Within r²SCAN, ZnO [P3m1] (remark: signs depend on the cell's orientation) is found to have an optical-phonon contribution to the Pockels tensor element r33 of -0.63 pm/V, an optical-phonon contribution to the Pockels tensor element r13 of -0.07 pm/V, an optical-phonon contribution to the Pockels tensor element r51 of 0.16 pm/V and an optical-phonon contribution to the Pockels tensor element r22 of 0.00 pm/V.
Within r2SCAN + spin-orbit coupling, holes in Sr3BiN [Pm-3m] (remark: The undoped crystal's own electrons and holes change the coefficient by 10 μV/K or more up to 10¹⁸ per cm³ at 600 K and up to 10¹⁹ at 900 K, and the second set's often at heavier doping and lower temperature too. Those values hang on the gap, and on giving electrons and holes the same relaxation time. r2SCAN usually makes a gap too narrow. HSE06 gives these bands a gap of 0.58 eV) is found to have a (PF/τ)_max (300 K, abs(S) ≥ 100 μV/K) of 2.9 ×10¹⁰ W/(m K² s), a (PF/τ)_max (600 K, abs(S) ≥ 100 μV/K) of 7.6 ×10¹⁰ W/(m K² s) and a (PF/τ)_max (900 K, abs(S) ≥ 100 μV/K) of 19 ×10¹⁰ W/(m K² s).
SrS3 [P-421m] (at 300 K) was studied in r²SCAN, where its frequency at 50% cumulative lattice thermal conductivity equals 50 cm⁻¹ and its frequency at 90% cumulative lattice thermal conductivity equals 111 cm⁻¹.
TlPt2S3 [P-3m1] was studied in r²SCAN, where its root-mean-square displacement of Tl along one axis at 0 K equals 0.044 Å, its root-mean-square displacement of Pt along one axis at 0 K equals 0.032 Å and its root-mean-square displacement of S along one axis at 0 K equals 0.048 Å.
Holes in ZrHf3O8 [P1] was studied in HSE06 + spin-orbit coupling, where its thermopower S with 1e+18 carriers/cm³ at 600 K equals 760 μV K⁻¹, its thermopower S with 1e+19 carriers/cm³ at 600 K equals 562 μV K⁻¹, its thermopower S with 1e+20 carriers/cm³ at 600 K equals 367 μV K⁻¹ and its thermopower S with 1e+21 carriers/cm³ at 600 K equals 193 μV K⁻¹.
Within r²SCAN, AgNO3 [R3c] is found to have a specific heat at constant volume at 298 K of 0.495 kJ/(kg K).
Within r²SCAN, TbAsSe [Pnma] (at 300 K) is found to have a median speed of heat-carrying phonons along the lowest-κ direction of 1.6 km s⁻¹ and a median relaxation time of heat-carrying phonons along the lowest-κ direction of 12 ps.
InP3O9 [Cc] was studied in r²SCAN (remark: signs depend on the cell's orientation), where its second-harmonic generation coefficient d32 equals -0.78 pm/V, its second-harmonic generation coefficient d33 equals 0.74 pm/V, its second-harmonic generation coefficient d11 equals -0.19 pm/V, its second-harmonic generation coefficient d31 equals 0.17 pm/V, its second-harmonic generation coefficient d13 equals 0.15 pm/V and its second-harmonic generation coefficient d12 equals -0.08 pm/V.
CoGeTeO6 [P-31c] was studied in r2SCAN+U, where its nearest-neighbour Ge–O distance equals 1.90 Å, its nearest-neighbour Te–O distance equals 1.93 Å and its nearest-neighbour Co–O distance equals 2.16 Å.
Within r2SCAN+U, GaInCoO4 [Imma] (at 300 K) is found to have a median mean free path of heat carriers of 180 nm, a median group velocity v_g of the heat carriers of 3.4 km s⁻¹ and a median τ_ph (heat carriers) of 46 ps.
Within r2SCAN+U, MnCrF5 [C2/c] (at 300 K) is found to have a median speed of heat-carrying phonons along the lowest-κ direction of 1.8 km s⁻¹ and a median relaxation time of heat-carrying phonons along the lowest-κ direction of 0.80 ps.
Within r2SCAN+rVV10, CaI2 [P-3m1] is found to have a √⟨u_c²⟩ of Ca at 298 K of 0.182 Å, an rms vibrational amplitude of calcium in a direction perpendicular to c at 298 K of 0.136 Å, a √⟨u_c²⟩ of I at 298 K of 0.154 Å and an rms vibrational amplitude of iodine in a direction perpendicular to c at 298 K of 0.153 Å.